At the PBE level, ScPtAl [No. 62] shows a V/N of 17.7 Å^3/atom.